[PBEsol] α-cristobalite SiO2(101) surface with 4.9 single silanol groups per nm², band of the O-H stretch of weakly hydrogen-bonded OH bonded to Si (one mode per cell) at the reacting site before the step O-Ru(C5H5)* + H2O → O-Ru(OH)* + CpH (earlier: RuCp2 binds at O-H and loses Cp as CpH), 1.6 nm² supercell: average length of the stretching bonds = 0.984 angstrom
[r2SCAN+rVV10] otherwise H-terminated Si(111), band of the symmetric Ge-H stretch of GeH3 bonded to Si (2 modes per cell) at the reacting site after the step Ge2H6(g) → GeH3* + GeH3* (at two neighbouring top atoms (bare Si and bare Si)), 1.2 nm² supercell (remark: the product may have lower forms): average length of the stretching bonds = 1.530 angstrom, interatomic force constant along the bond axis, from the Cartesian Hessian = 15.6 eV/Å²
[r2SCAN+rVV10] (0001) surface of β-Si3N4 bearing 6.0 NH2 and 6.0 NH per square nanometer, band of the Si-N stretch of NH2 bonded to Si (3 modes per cell) at the reacting site before the step N-H* + Si(nPr)(OMe)3 → N-Si(nPr)(OMe)2* + MeOH, 1.5 nm² supercell: average length of the stretching bonds = 1.728 angstrom, interatomic force constant along the bond axis, from the Cartesian Hessian = 20.2 eV/Å²